Simulation summary

Q: What does r2SCAN+rVV10 give for Er6MnBi2 (P-62m, no. 189)?
A: The volume is 27.3 Å³/atom.

Task: estimate the r2SCAN result for MoCoSi (Pnma, no. 62).
Answer: saturation magnetization 0.28 T and spin polarisation at the Fermi level 34 %

Q: What does r2SCAN give for ZrTi4Mn5 (P4/mmm)?
A: The average Bader volume per Zr atom is 17.2 Å3, the average Bader volume per Ti atom is 11.0 Å3 and the average Bader volume per Mn atom is 18.1 Å3.

Q: What does r2SCAN+rVV10 give for Ti2PdBi (P-3m1, no. 164)?
A: The calculated band gap Eg is 0.00 eV.

Q: What does r2SCAN+rVV10 give for PbCu6O2(SeO3)2Cl5 (C2/m)?
A: The E_f is -0.89 eV/atom.

Task: estimate the r2SCAN+U+rVV10 result for Cs2MnI4 (P2_1/m, no. 11).
Answer: 5p-projected electron count per Cs site in the occupied bands 6.0, centroid of the occupied Cs 5p PDOS (E_VBM = 0) -7.47 eV, 3d-projected electron count per Mn site in the occupied bands 5.3, centroid of the occupied Mn 3d PDOS (E_VBM = 0) -3.48 eV, 5p-projected electron count per I site in the occupied bands 5.6 and centroid of the occupied I 5p PDOS (E_VBM = 0) -1.25 eV

Task: estimate the r2SCAN result for Ni5Pt6P (Immm, no. 71).
Answer: saturation magnetization 0.42 T and spin polarisation at the Fermi level -54 %

Q: What does r2SCAN give for Ti2Zn2Al (Cmmm)?
A: The incompressibility is 116 GPa.

Task: estimate the r2SCAN result for Y3NiZn (Fmmm, no. 69).
Answer: reflectance at 450 nm 50 %, reflectance at 550 nm 54 %, reflectance at 633 nm 58 % and reflectance at 650 nm 59 %

Q: What does r2SCAN give for LaPt2Sn (P63/mmc)?
A: The incompressibility is 106 GPa.

Q: What does r2SCAN give for VCo7 (P-6m2)?
A: The ħω_p is 4.42 eV, the root-mean-square Fermi velocity is 3.16 ×10⁵ m/s, the product of resistivity and mean free path is 8.98 ×10⁻¹⁶ Ω m², the min. plasma freq. is 3.88 eV, the ħω_p (max) is 5.34 eV and the resistivity × MFP along the best axis is 5.91 ×10⁻¹⁶ Ω m².

Task: estimate the r2SCAN result for Ta5Rh4Pd (P4/mmm).
Answer: 5d-projected electron count per Ta site in the occupied bands 3.9, centre of gravity of the occupied Ta 5d states with respect to the Fermi energy -2.60 eV, 4d-projected electron count per Rh site in the occupied bands 8.2, centre of gravity of the occupied Rh 4d states with respect to the Fermi energy -3.17 eV, 4d-projected electron count per Pd site in the occupied bands 9.1 and centre of gravity of the occupied Pd 4d states with respect to the Fermi energy -3.96 eV